r²SCAN+rVV10 gives MoOCl4 adsorbed on a full inhibitor layer of ethanol (bound by EtOH + OH* → C2H5O* + H2O; 3.4 per nm²), less one molecule per cell, on amorphous SiO2 with 4.1×10¹⁴ OH/cm² (1.45 nm² cell) (remark: one patch of a glass that a learned potential made; the slab has a lower form) a minimum Mo(molecule)–O(surface) distance of 2.44 Å, a height of the precursor Mo atom above the topmost heavy atom of the undisturbed layer of 1.7 Å and a Bader charge of the adsorbate of -0.05 e.
r²SCAN+rVV10 gives tricarbonyl(cycloheptatriene)molybdenum adsorbed on a full inhibitor layer of bis(dimethylamino)dimethylsilane (bound by SiMe2(NMe2)2 + H* → SiC4H12N* + C2H7N; 1.8 per nm²), less one molecule per cell, on amorphous Al2O3 with 7.2×10¹⁴ OH/cm² (1.11 nm² cell) (remark: one patch of a glass that a learned potential made; the slab has a lower form) a minimum Mo(molecule)–O(surface) distance of 2.32 Å, a minimum O(molecule)–Al(surface) distance of 2.03 Å, a height of the precursor Mo atom above the topmost heavy atom of the undisturbed layer of -0.5 Å and a Bader charge of the adsorbate of -0.09 e.
r²SCAN+rVV10 gives MoCl5 adsorbed on a full inhibitor layer of acetylacetone (enol) (bound by Hacac + OH* → C5H7O2* + H2O; 3.1 per nm²) on amorphous Ta2O5 with 4.7×10¹⁴ OH/cm² (1.27 nm² cell) (remark: one patch of a glass that a learned potential made; the slab has a lower form) a minimum Mo(molecule)–O(surface) distance of 2.19 Å, a height of the precursor Mo atom above the topmost heavy atom of the undisturbed layer of -1.4 Å and a Bader charge of the adsorbate of -0.19 e.
r²SCAN+rVV10 predicts that MoF6 adsorbed on β-Si3N4(0001) with 6.0 OH/nm² and 6.0 NH/nm² (1.50 nm² cell) (remark: includes a surface proton's move; the slab has a lower form) has a minimum Mo(molecule)–O(surface) distance of 1.89 Å, a minimum F(molecule)–H(surface) distance of 1.79 Å, a largest relative Mo–F bond length change (elongation) in the adsorbed molecule of 11 % and a Bader charge of the adsorbate of -0.47 e.